Simulation summary

| Formula | Case | Functional | Mean C-Ru bond length to the surface [Å] | Mean N-Ru bond length to the surface [Å] | Average total Bader charge of the largest chemisorbed fragment of a molecule [e] | Δμ per cell vs. the uninhibited surface (positive for positive end outward) [e Å] |
|---|---|---|---|---|---|---|
| clean Ru(0001) surface | inhibitor layer of p-toluidine (bound by toluidine → C7H8N* + ½ H2), lateral cell area 1.57 nm², 0.6 molecules per square nanometre | r²SCAN+rVV10 | 2.24 | 2.11 | -0.63 | 0.61 |